Formula & Symmetry & Theory & Elastic constant C44 [GPa] & Poisson's ratio (Hill average) & Longitudinal speed of sound in a polycrystal [km/s] & Transverse speed of sound in a polycrystal [km/s] & Elastic Debye temperature [K] \\
\hline
Sc2AuIn3 & P3m1 & PET-MAD-S 1.6 (machine-learned potential) & 42.02 & 0.276 & 3.886 & 2.163 & 255.2 \\